Calculated properties

[r2SCAN] MgRh4Si6 (I-42m): absorption of a small sphere in water (400 to 700 nm) = 9.8 μm²/μm³, absorption of a small sphere in water (700 to 1350 nm) = 6.6 μm²/μm³
[r2SCAN] tetragonal CaY5Ru4 (P4/mmm, no. 123): width of hyperbolic range = 0.00 eV, mean interband ε2 from 800 to 2500 nm = 27
[r2SCAN] Ca2Ni7P4 (Pmn21): shear modulus = 72.1 GPa, Young's modulus = 185 GPa, Poisson ratio = 0.28, density = 5.93 g/cm³, hydrostatic bulk modulus = 140 GPa, universal anisotropy index = 0.10
[r2SCAN] ZrTiC (Pmmn): elastic constant (C44) = 84.5 GPa, elastic constant (C55) = 64.4 GPa, elastic constant (C66) = 108 GPa